Simulation summary

Sc3In2AlN6 (P3m1)
functional: DFT (PBEsol)
mass density: 5.889 g/cm³
average distance from each atom to its closest neighbor: 2.217 Å
cell parameter a: 3.163 Å
cell parameter along the c axis: 15.47 Å
average of the 6 shortest interatomic distances from the Al site: 2.135 Å

MnSe (Cmcm)
functional: DFT (PBEsol)
mass density: 6.135 g/cm³
average distance from each atom to its closest neighbor: 2.602 Å
cell parameter a: 3.670 Å
b-axis length: 6.623 Å
cell parameter along the c axis: 5.965 Å
average of the 6 shortest interatomic distances from the Mn site: 2.628 Å
experimental value: MnSe (α, NaCl type, Fm-3m): density 5.456 g/cm³ (X-ray lattice constant)